Crystal  Symmetry  Case  Theory  Remark  Result
Al5Mo  R-3c  randomly placed Al atoms on Mo sites, 6.2 per 100 lattice sites, or 38% of the Mo sites  PBEsol  -  density of states at the Fermi level 0.39 states/(eV atom)
prereaction complex for the insertion AlH(CH3)2(g) + SiH2(g) → AlH(SiH2CH3)(CH3)(g)  -  total electron spin 0  ωB97X-D3(BJ)  -  Al–C separation for the bond that undergoes scission in the reaction 1.95 Å; Mayer bond order of the Al–C bond broken in the reaction 1.09; r_Al–Si (bond formed during the reaction) 2.57 Å; MBO(Al–Si) for the bond formed during the reaction 0.51; r_Si–C (bond formed during the reaction) 3.88 Å; MBO(Si–C) for the bond formed during the reaction 0.00
cubic beryllium selenide  F-43m, No. 216  slip by 1/2[1-10] on the (111) plane, glide set  r²SCAN  not checked against measurements  γ_usf, relaxed parallel as well as perpendicular to the slip plane 982 mJ/m²; position of the unstable stacking fault as a fraction of the slip vector (normal and lateral relaxation) 0.75
orthorhombic Al6Re  Cmcm, No. 63  vacant Al site (VAl), crystallographic Al site with multiplicity 8 and Wyckoff letter e  RPBE + defect scattering theory  not checked against measurements; only the initial slope, as a whole at.% may add far less; may not be converged with the cell's size  Δρ0,avg/c in the dilute limit 46.8 μΩ cm per at.%
gaseous CoCp(OH2)  -  name: aqua(cyclopentadienyl)cobalt  ωB97X-D3(BJ)  -  ZPE 2.928 eV
wurtzite ZnO with Li on 25% of the cation sites and In on 25% of the cation sites  -  stress-free, one quasi-random Zn24Li12In12O48 cell, single domain  LDA  the same calculation in r2SCAN+rVV10 missed its lab check; the gap is narrow, which makes responses unsure  piezoelectric strain coefficient d33 44.3 pm/V; piezoelectric strain coefficient d31 -18.3 pm/V; piezoelectric strain coefficient d15 -15.4 pm/V; effective piezoelectric coefficient d33,f of a clamped film along c 16.52 pm/V
2H-WS2 (space group P63/mmc) with N replacing 1.56% of the S atoms (5.7×10²⁰ cm⁻³)  -  ordered uncharged dopants in a bulk layered crystal, r2SCAN+rVV10-optimized lattice of the undoped material, spin-orbit effects ignored  LAK on r2SCAN+rVV10 geometries  the same calculation in HSE06 missed its lab check  optical effective mass along c of the undoped host in the rigid-band approximation at the same hole concentration 0.882 mₑ; rigid-band basal-plane (⊥ c) hole optical mass of the dopant-free host at the same carrier concentration 0.690 mₑ
In2O3 in the amorphous state  -  O atom (bonded to 3 In; 2.75 Å from the defect) at interstitial H (charge +1; as a hydroxyl; nearest metals In at 2.7 Å, In at 2.7 Å, In at 2.7 Å, In at 2.8 Å and In at 2.9 Å)  LAK on r2SCAN geometries  such values missed their lab check; a learned potential made the glass  nuclear quadrupole coupling constant C_Q of ¹⁷O 2.27 MHz
anatase cell of 8 TiO2 units with 2 Ga and 2 Ta occupying Ti positions  -  energetically preferred among sampled configurations, mechanically free  LDA  the same calculation in r2SCAN+rVV10 missed its lab check; these methods wrongly put other TiO2 phases below rutile  E − E_rutile 0.9 meV per formula unit
elemental silicon  -  As–Cl complex (As_Si–Cl_i), charge 0, Cs symmetry, local vibrational mode: the only one, mainly a stretch of Si-Cl  r²SCAN  -  isotope shift of the harmonic wavenumber (³⁷Cl in place of ³⁵Cl at the defect's Cl) -5.6 cm-1; ²⁸Si→³⁰Si isotope shift of the harmonic frequency for one Si atom 2.06 Å from the defect's Cl -7.6 cm^-1
gas-phase reaction RuCp(allyl)(CO) + NH3 → RuCp(NH2)(CO) + propene  -  -  PBE0-D3(BJ)  -  modulus of the imaginary harmonic frequency of the transition structure 1046 cm^-1; interatomic distance between nitrogen and hydrogen in the transition state, for the bond that breaks 1.418 Å; interatomic distance between ruthenium and carbon in the transition state, for the bond that breaks 3.407 Å; C-H distance of the forming bond at the TS 1.286 Å; Ru-N distance of the forming bond at the TS 2.079 Å
aqueous conversion of [Ge(HO2)2(OH)4]²⁻ (octahedral, singlet, ligand bound by 2 O, protonated at O ×2) to [GeO(HO2)2(OH)2]²⁻ (trigonal bipyramidal, singlet, ligand bound by 2 O, protonated at O ×2)  -  balanced by liquid water; ligand, in any protonation state: peroxide  r2SCAN-D4/SMD//B3LYP-D4 with no outer waters  not checked against measurements  standard Gibbs energy change at 25 °C 25.5 kJ/mol
missing oxygen atom in amorphous In-Ga oxide with an In-to-Ga atomic ratio of 2:1  -  sample #5 (180 atoms), Fermi level at the CBM, relative to ½O2  HSE06 (relaxed in HSE06)  a learned potential made the glass; not checked against measurements; corrected for the glass's own relaxation  min. E_f over sites (charge state +2) 1.31 eV
cubic indium monoarsenide  F-43m, No. 216  cleavage along the (110) plane, interlayer spacing 2.16 Å at the cut, mixed In/As termination on both faces  r²SCAN  not checked against measurements  Griffith work of fracture after relaxation in a 1×1 in-plane cell (both fracture surfaces together) 1.141 J m-2; rigid decohesion energy (sum over both surfaces, no relaxation) 1.941 J m-2; ideal cleavage strength (rigid separation) 12.3 GPa; displacement jump at peak traction 0.6 Å; unrelaxed cleavage energy per broken bond 1.60 eV
2-atom Cu cluster on TiN(111), with a full layer of O in the places of the next N, and H on one O in three  -  minimum-energy configuration found, non-reacted with the surface  r2SCAN+rVV10  this method missed its lab check; an idealized termination  formation energy per atom with respect to bulk metal 2.20 eV; mean adsorption energy per atom relative to free atoms (positive = exothermic) 1.93 eV
amorphous In-Ga-Zn oxide (In:Ga:Zn = 4:1:1)  -  Zn atom (bonded to 5 O; 3.69 Å from the defect) at interstitial H (charge -1; as H on metal; nearest metals Zn at 1.8 Å, In at 1.8 Å, In at 2.8 Å, Ga at 2.9 Å and In at 3.0 Å)  LAK on r2SCAN geometries  such values missed their lab check; a learned potential made the glass; usually not the lowest form at this charge  ⁶⁷Zn quadrupole coupling C_Q (eQV_zz/h) 33.8 MHz
an isolated pair of neutral As and Cs atoms  -  lowest electronic state found, relative to the separate atoms  scalar-relativistic CCSD(T)  not checked against measurements  interatomic potential at 1.3 Å 68.99 eV; interatomic potential at 1.4 Å 47.38 eV; interatomic potential at 1.5 Å 32.39 eV; interatomic potential at 1.6 Å 22.02 eV; interatomic potential at 1.8 Å 10.01 eV; interatomic potential at 2 Å 4.430 eV
SiI3 on a C54 TiSi2(131) surface terminated by both Si and Ti atoms (indexed with a < b < c)  -  -  rev-vdW-DF2  some starts fell apart, so it may be short-lived  adsorbate net charge from Bader charge analysis -0.76 e; ΔΦ_ads at an area of 1.11 nm² per adsorbate 0.42 eV; largest harmonic frequency of the adsorbed species 339 cm^-1
baddeleyite-type hafnium(IV) oxide  -  substitutional Gd impurity at the Hf site (GdHf)  DD-RSH-CAM  -  Gd–O nearest-neighbour bond length for charge +1 2.19 Å; Δr(Gd) from the lattice site, q = +1 0.19 Å; Gd–O nearest-neighbour bond length for charge -1 2.19 Å; Δr(Gd) from the lattice site, q = -1 0.05 Å
rock-salt GaN co-doped with 4.17 at.% Ca and 4.17 at.% Hf (cation basis)  -  zero external stress, random alloy modelled by one Ga44Ca2Hf2N48 SQS  HSE06 on r2SCAN+rVV10 geometries  the same calculation in r2SCAN+rVV10 missed its lab check  total energy relative to the wurtzite structure 802.4 meV per formula unit
hydrogenated amorphous silicon carbonitride (SiCN:H) with 39% H (modelled as Si36N22C28H54)  -  reaction Si-CH3 + NH3 → Si-NH2 + CH4 of one molecule with one Si-CH3 bond, at one 1.87 Å bond picked as typical, with the attacked Si bonded to 2 N and 2 C, and the leaving C to 3 H and 1 Si at angles of 107°, 111° and 115° to the bond  PBE0-D3(BJ) on r2SCAN+rVV10 geometries  the same calculation in r2SCAN+rVV10 missed its lab check on reaction energies; the glass is a bond-switching model  reaction energy E_rxn (w.r.t. the isolated molecule and bare glass, by-product outgassed, negative if downhill) -0.65 eV
amorphous In-Ga-Zn oxide (In:Ga:Zn = 5:1:6)  -  Zn atom (bonded to 4 O and 1 H; to 5 O without the defect; 1.96 Å from the defect) at an O vacancy holding one H (charge +1; as H on metal; the missing O was bonded to 1 In, 1 Ga and 2 Zn; nearest metals Ga at 1.8 Å, Zn at 2.0 Å, In at 2.1 Å, Zn at 2.7 Å and Zn at 3.0 Å)  LAK on r2SCAN geometries  such values missed their lab check; a learned potential made the glass  ⁶⁷Zn quadrupole coupling C_Q (eQV_zz/h) -12.8 MHz
perovskite (BaTiO3)_8 containing 2 substitutional Hf at Ti positions  -  solid solution modeled by a single SQS, zero applied stress, Cm space group, a ≤ b ≤ c in pseudocubic notation  PBEsol  not checked against measurements; the cell is polar, so this may be a frozen ferroelectric's response; includes local shifts around the defects  ionic polarization P_ion (nominal charges) 20.9 μC/cm²
thermal ALD of rhodium films on Rh(111) from Rh(CH2CHCH2)3, with N2O as the second reactant  -  doses: 10 Pa for 2 s then 100 Pa for 10 s, with 5 s purges  a mean-field microkinetic model on optB88-vdW//rev-vdW-DF2 (worse than guessing on published processes)  this model missed its lab check; the model has no sink for the precursor's carbon, so any that stays limits growth; no sign that the precursor is stable  ALD process window, max. temperature (50–400 °C scanned) 400 °C
amorphous oxide of Ga and Zn in the atomic ratio 2:1  -  O atom (neighbours Ga at 1.83 Å (which has 4 O), Ga at 1.91 Å (4 O), Zn at 1.93 Å (4 O)), defect-free, melt-quenched sample 2  HSE06 ΔSCF on r2SCAN geometries  not checked against measurements; a learned potential made the glass  ΔEB(O 1s) with respect to the pristine-film O average -0.01 eV
reaction CN* → C* + N* on Si-terminated tetragonal MoSi2(112)  -  -  harmonic transition-state theory on rev-vdW-DF2  this method missed its lab check on barriers; the surface itself rearranges; a much lower path may exist  log10 of the forward rate coefficient in s⁻¹ at 200 °C -8.0; log10 of the forward rate coefficient in s⁻¹ at 300 °C -4.6; log10 of the forward rate coefficient in s⁻¹ at 400 °C -2.3; log10(k_rev/s⁻¹) at 300 °C, per site at unit coverages -4.3
crystalline InGaZnO4 (R3m) at a substitutional Ti doping level of 1.4×10²¹/cm³ (Zn-site fraction 11.1%)  -  crystalline, Ga and Zn in distinct layers, ordered neutral dopants, lattice constants fixed at pristine r2SCAN values, SOC neglected  LAK on r2SCAN geometries  the same calculation in HSE06 missed its lab check  computed doping-induced change in the separation of the host-like conduction and valence band edges 0.192 eV
B + P system (two neutral atoms in free space)  -  lowest state found, head-on (180° c.m. scattering), c.m. energies  scalar-relativistic CCSD(T)  not checked against measurements; less sure, as one determinant describes the pair poorly  distance of closest approach r0 at E = 3000 eV 0.1505 Å
corundum (aluminum(III) oxide)  -  C–C complex (CAl–CO), charge +3, C1 symmetry, local vibrational mode: the 3rd highest of 4, shared by the defect's C and C  r²SCAN  its lab check passed, but had no case like this; the structure may be metastable in r2SCAN  harmonic isotopic shift Δν of the doubly labelled ¹³C₂ defect relative to the ¹²C₂ defect -23.0 cm^-1
gas-phase dissociation TaCpCl4⁻ → TaCl4 + Cp⁻  -  -  ωB97M-V//ωB97X-D3(BJ)  not checked against measurements  reaction energy for dissociation at 0 K 3.53 eV
Si0.5Ge0.5(100)(2×1)-H with all dimer atoms singly H-terminated  -  reaction Si-H* + AlMe2(OiPr) → Si-AlMe(OiPr)* + CH4 (ligand exchange on a hydrogen-ended surface), periodic surface cell, 1.22 nm²  ωB97M-V//r2SCAN+rVV10 with a CCSD(T) cluster correction  not checked against measurements; one random arrangement of the alloy  adsorption energy before reaction, E(adsorbed) − E(separated) -0.64 eV; net reaction energy including product desorption, from separated reactants to separated products -0.86 eV; product-complex energy relative to the separated reactants (products adsorbed, not yet desorbed) -1.08 eV; product desorption energy 0.22 eV
rock salt GaN with Er on 4.17% of the cation sites  -  stress-free, one quasi-random Ga46Er2N48 cell  PBEsol  not checked against measurements  unit-cell edge length a 4.253 Å